Calculated properties

Q: What does PBEsol+D3(BJ) give for monoclinic AuCuTlRbI$_{4}$ (C2, no. 5)?
A: The calculated band gap is 2.48 eV.